DFT results

When C₃Cs₂O₉Pb₂ [I2₁3] is calculated with r²SCAN, the average volume per atom is 16.3 Å³ per atom.

When ordered Sr₀.₂₅Ca₀.₇₅F₂ [Pm-3m] is calculated with r²SCAN, the dE_g/dP is 63.7 meV/GPa, the calculated band gap volume deformation potential is -5.42 eV, the calculated aV (lowest direct gap) is -5.42 eV and the bulk modulus (K) is 85.1 GPa.

When Al₅Ni₂Zr [I4/mmm] is calculated with r²SCAN, the real permittivity ε′ at 633 nm is 3.0 and the imaginary permittivity ε″ at 633 nm is 20.

We ran r²SCAN on Ga₄In₂Mg [Cmmm] and found that its DOS at EF is 0.36 per eV per atom.